Within hybrid DFT (HSE06), the V_La defect in hexagonal lanthanum oxide (#164) (charge 0, spin 1/2, about C1 symmetry, nucleus: La with 7 O at 2.28 to 2.79 Å, 2.63 Å from the atom with the most spin) (remark: a lower, rearranged state exists; the state is in doubt; the isotropic part lacks core polarization) is found to have a principal ¹³⁹La hyperfine value (smallest in size) of -8.08 MHz, a principal ¹³⁹La hyperfine value (middle in size) of -9.63 MHz and a principal ¹³⁹La hyperfine value (largest in size) of -9.86 MHz.